Computed values

According to r²SCAN+rVV10, Bi2Sb2S3 in R-3m has a density of 6.48 g/cm³, an energy above competing phases of 36 meV/atom, a cohesive energy of 3.13 eV/atom and a states at Fermi level of 0.03 per eV per atom.